Calculated properties

With GGA-PBE, we obtain for Sr2HfPbO6 in Fm-3m an E_f of -2.5 eV atom⁻¹. Calculations on Zn3WN4 in Pmn21 with GGA-PBE (remark: doubtful: it includes the strain energy of another functional's geometry) yield an E_f of -0.2 eV atom⁻¹. Calculations on PdNi3Ge4 in Pm (uniaxially strained by +3% along [010]) with SevenNet-0 (machine-learned potential) yield a strain energy Es of 1.225 meV per atom and a uniaxial stress (+ tensile, − compressive) of 1.007 GPa. Calculations on scheelite-type YVO4 with GGA-PBEsol yield an E_f of -3.1 eV atom⁻¹. With GGA-PBEsol, we obtain for ZrGeSi2O8 in P3m1 an E_f of -2.6 eV atom⁻¹. With WC, we obtain for TiNbCN in P4/mmm (remark: without LO-TO splitting) a highest Γ-point phonon frequency of 615 cm⁻¹. Calculations on Au3Cu3Sn2 in P-6m2 with r²SCAN yield a mean atomic volume of 17 Å^3/atom. With GGA-PBEsol, we obtain for MoAl12 in Im-3 (uniaxially strained by -3% along [111]) a mean atomic volume of 16 Å^3/atom.